{"formula": "bare (110)-oriented GaAs substrate", "case": "etch step *GaCl + Cl2(g) → *GaCl-Cl + Cl (on 1 As), where Cl is shared with Ga (Cl2 splitting its Cl-Cl bond; once the site has reacted with 1 Cl2), periodic slab with a lateral area of 1.35 nm²", "xc": "r²SCAN+rVV10", "change in the cell's outward dipole (with the products adsorbed, from the surface before the step) [e Å]": -0.02}
{"formula": "gallium zinc oxide (amorphous, 1 Ga per 1 Zn)", "case": "O atom (bonded to 2 Ga and 2 Zn; 3.53 Å from the defect) at interstitial H (charge -1; as H on metal; nearest metals Zn at 1.6 Å, Zn at 1.8 Å, Ga at 3.1 Å, Ga at 3.2 Å and Zn at 3.3 Å)", "xc": "r2SCAN", "remark": "such values missed their lab check; a learned potential made the glass; usually not the lowest form at this charge", "quadrupole coupling C_Q of ¹⁷O [MHz]": 1.73, "field-gradient asymmetry η": 0.47}
{"formula": "Os", "sg": "P6_3/mmc, hexagonal", "case": "isolated 0.65 nm thick (0001) slab, 3 layers of atoms, upper face decorated with ordered nitrogen adatoms (7.7 nm⁻²), J ∥ [11-20], T = 300 K", "xc": "PBEsol on rescaled r²SCAN geometries", "remark": "not checked against measurements", "ballistic conductance per width [G₀/nm]": 9.57, "ballistic conductance per cross-sectional area [×10¹⁵ S/m²]": 1.15, "ratio to the bulk's ballistic conductance per area": 0.966, "ratio to the bulk's conductivity (at the same constant relaxation time)": 0.560, "ratio to the clean film's ballistic conductance (along the same crystal direction)": 0.762}
{"formula": "pre-reaction complex for the gas-phase abstraction reaction Zn(C2H5)2 + O → Zn(C2H4)(C2H5) + OH", "case": "2S+1 = 3", "xc": "ωB97X-D3(BJ)", "entropy at 298 K and 1 bar relative to the separated reactants [J/(mol K)]": -99.8, "Zn-O distance (additional bond between the two reactants) [Å]": 1.83, "Zn-O Mayer bond order (additional bond between the two reactants)": 0.89, "total Hirshfeld charge on the first reactant's atoms [e]": 0.36, "net spin population on the first reactant's atoms": 1.04}
{"formula": "elementary step Al(CH3)2Cl2* + RuCl3* → Ru(CH3)Cl3* + Al(CH3)Cl2* on Al/Ru-terminated RuAl(110)", "xc": "harmonic transition-state theory on rev-vdW-DF2", "remark": "this method missed its lab check on barriers; a bond is so stretched that an adsorbate may be little more than its pieces; close to its periodic image, so may depend on the cell's size; only an estimate, as no saddle converged", "log10 of the forward rate constant in s⁻¹ (200 °C, per site at unit coverages)": 10.8, "log10 of the forward rate constant in s⁻¹ (300 °C, per site at unit coverages)": 10.9, "log10 of the forward rate constant in s⁻¹ (400 °C, per site at unit coverages)": 11.0}
{"formula": "silylated SiO2 (α-cristobalite, (101) face) with 2.4 –OSi(CH₃)₃ and 2.4 residual OH per nm²", "case": "C atom (in a molecule with no bond to the surface; bonded to 3 H and C; 2.2 Å above the adsorbate-free surface's top heavy atom) of intact adsorbed Hf(MeCp)2Me(OMe), 0.61 nm⁻² coverage", "xc": "HSE06 ΔSCF on r²SCAN+rVV10 geometries", "remark": "not checked against measurements; one of several forms of this termination", "core-level C 1s binding-energy shift (relative to C bonded to 3 H and C in gaseous Hf(MeCp)2Me(OMe)) [eV]": -0.75}
{"formula": "A-type La2O3", "case": "complex formed by an oxygen vacancy and a germanium substitutional on lanthanum, charge 0, spin 1/2, on the O site with 4 La at a mean 2.39 Å, about Cs symmetry, nucleus: Ge with 2 O at 1.91 Å, part of the defect and with the most spin", "xc": "r²SCAN on HSE06 geometries", "remark": "this charge is never the stable one", "quadrupole coupling eQVzz/h of ⁷³Ge [MHz]": -29.8, "net spin on the atom (in its Voronoi cell) [electrons]": 0.514}
{"formula": "pristine (001) facet of m-HfO2", "case": "C atom (bonded to 3 H and Al; C-Al 1.95 Å) of intact adsorbed AlMe3, 0.95 nm⁻² coverage", "xc": "r²SCAN on r²SCAN+rVV10 geometries", "remark": "the surface is metastable, as it has a lower form; at best metastable, as a reacted form is lower", "Bader charge of C (ground state) [e]": -0.70, "Bader charge of C (with the core hole, counting its charge) [e]": -1.36, "adsorbate's gain of Bader electrons with the core hole (which overstates the charge transfer)": 0.11}